Calculations on TaMoN2 (P63/mmc, #194) with PBE yield an elastic tensor component C33 of 773.9 GPa, an elastic tensor component C44 of 255.7 GPa, a Poisson's ratio (Voigt–Reuss–Hill average) of 0.214, a vL (polycrystal) of 7.404 km s⁻¹, an aggregate shear-wave velocity VS of 4.467 km s⁻¹ and a θD from elastic constants of 670.6 K.